Calculated properties

## isolated Co adatom on Cu(100) with 25% In in the top layer
r2SCAN+rVV10 results
remark: this method missed its lab check on metal adatoms; the added element's arrangement is assumed; one such structure, met by chance
adsorption energy of the atom from vacuum, after it has incorporated into or reconstructed the surface: -3.951 eV

## single Ir adatom at a close-packed step of fcc Co(100)
RPBE results
remark: the same calculation in r2SCAN+rVV10 missed its lab check on metal adatoms; one such structure, met by chance
adsorption energy of the atom from vacuum, after it has incorporated into or reconstructed the surface: -6.076 eV

## single Cu adatom on H-terminated Si(111) (one H per surface Si atom)
r2SCAN+rVV10 results
remark: this method missed its lab check on metal adatoms; may depend on the cell and k-mesh; one such structure, met by chance
adsorption energy of the atom from vacuum, after it has incorporated into or reconstructed the surface: -2.229 eV

## single molybdenum adatom on the (110) surface of tungsten with half a monolayer of oxygen ordered (2×1) in threefold hollow sites
r2SCAN+rVV10 results
remark: this method missed its lab check on metal adatoms; one such structure, met by chance
adsorption energy of the atom from vacuum, after it has incorporated into or reconstructed the surface: -3.880 eV

## isolated Pt atom on Ru(0001) precovered with 1 ML of fcc-site H
r2SCAN+rVV10 results
remark: this method missed its lab check on metal adatoms; a lower site may have been missed; one such structure, met by chance
adsorption energy of the atom from vacuum, after it has incorporated into or reconstructed the surface: -4.665 eV

## single Mo adatom on Ir(111) covered by one pseudomorphic Cu layer
r2SCAN+rVV10 results
remark: this method missed its lab check on metal adatoms; the added element's arrangement is assumed; one such structure, met by chance
adsorption energy of the atom from vacuum, after it has incorporated into or reconstructed the surface: -4.763 eV

## a single Mo adatom on monolayer MoS2 under 1.5% of biaxial tension
r2SCAN+rVV10 results
remark: this method missed its lab check on metal adatoms; one such structure, met by chance
adsorption energy of the atom from vacuum, after it has incorporated into or reconstructed the surface: -2.401 eV